Task: estimate the PBEsol result for Ti_6 on TiN(111) whose next N layer is fully replaced by O (putative global minimum, unreacted with the surface) (remark: the same calculation in r2SCAN+rVV10 missed its lab check; rests on an intact structure that is metastable against reacting with the surface; its magnetic state differs between methods; an idealized termination).
Answer: E_(N−1) + E_1 − E_N (adsorbed clusters and isolated adatom) -0.89 eV and splitting energy into 4-atom + 2-atom adsorbed clusters -1.06 eV

Task: estimate the ωB97M-V//ωB97X-D3(BJ) result for the gas-phase dissociative electron attachment e⁻ + CuCp(SMe2) → Cu(SMe2) + Cp⁻ (remark: not checked against measurements).
Answer: minimum energy thermochemically required for the reaction at 0 K 1.64 eV

Task: estimate the a collision-limit estimate on PBE0-D3(BJ) result for the gas-phase reaction Ta(NMe2)3 → Ta(NMe2)2 + NMe2 (remark: not checked against measurements).
Answer: upper-limit estimate of log10(k_∞ / s⁻¹) at T = 200 °C -18.9, upper-limit estimate of log10(k_∞ / s⁻¹) at T = 300 °C -12.2 and upper-limit estimate of log10(k_∞ / s⁻¹) at T = 400 °C -7.5

Task: estimate the rev-vdW-DF2 result for interstitial S in the Ru(0001) subsurface (S: 1.7 at./nm², strongest-binding site 2.15–4.3 Å deep) (remark: this method missed its lab check on pure metals; metastable, as a structure with a displaced host atom lies lower).
Answer: absorption energy (μ_S = E(H2S) − E(H2), gas-phase references, exothermic negative) 4.07 eV and energy with respect to surface-adsorbed S 6.74 eV

Task: estimate the r2SCAN+rVV10//rev-vdW-DF2 result for the (210) surface plane of rhodium aluminide (RhAl) (#221) (outer planes as cut: Al/Rh/Al/Rh at depths of 0.0/0.7/1.3/2.0 Å) (remark: not checked against measurements).
Answer: WF 4.24 eV

Task: estimate the r2SCAN-D4//ωB97X-D3(BJ) result for the product complex of the gas-phase reaction HfCp2Cl2 + cyclo[NHSiH2NHSiH2] → Hf(cyclo[NSiH2NHSiH2])Cp2Cl + HCl (singlet; second reactant: a molecular model of a silazane ring of two Si; surface modeled: silicon nitride) (remark: not checked against measurements; a structure keeps a stray imaginary mode).
Answer: enthalpy relative to the separated reactants at 298 K 32.5 kJ mol⁻¹

Task: estimate the DD-RSH-CAM result for a Mo-for-Al substitution in sapphire (alumina).
Answer: d_min(Mo–O), q = 0 2.03 Å, Mo displacement from the ideal lattice site, charge state 0 0.01 Å, d_min(Mo–O), q = -1 2.10 Å, Mo displacement from the ideal lattice site, charge state -1 0.08 Å, d_min(Mo–O), q = -2 2.11 Å and Mo displacement from the ideal lattice site, charge state -2 0.05 Å

Q: What does dielectric-dependent r2SCAN hybrid on r2SCAN geometries give for 90° Shockley partials in indium phosphide (InP) (#216) (Burgers vector 1/6⟨112⟩, line along ⟨110⟩, glide plane (111), core structure: glide set, with the double-period reconstruction, dipole array with cores 20 Å apart) (remark: not checked against measurements)?
A: The total energy per unit length of dislocation line, E_core + E_el + E_SF, In/P core average is 0.502 eV/Å.